Computed values

free-standing ZrO2 slab (parent phase: non-polar orthorhombic Pbcn, orientation: (101), cation layers: 8), indexed on a 5.0 × 5.6 × 5.2 Å cell, bare by r²SCAN+rVV10 (remark: not checked against measurements; the Pbcn crystal isn't quite a minimum; the film left that phase as it relaxed, and what it became depends on the search) => slab energy in excess of the bulk crystal divided by the total area of both surfaces 1.289 J m-2, E_rel (reference: bulk monoclinic P21/c) 550.2 meV per cation, absolute value of the vacuum-level discontinuity across the film 0.01 eV
slab model of the orthorhombic Pca21 HfO2 (011) surface (free-standing, 8 cation layers), polar axis c, 1×2 cell, with 1 × (F⁻ added on the positive face and O replaced by F on the negative face) per 74 Å² cell by LDA on r²SCAN+rVV10 geometries (remark: not checked against measurements; includes the effect of the field from its faces' net charge) => surface excess energy per unit area, averaged over the top and bottom surfaces and referenced to the crystal and free HF and H2O at 0 K 1.502 J m-2, energy above the monoclinic bulk (space group P21/c), with HF and H2O referenced to the free molecules at 0 K 483.8 meV per cation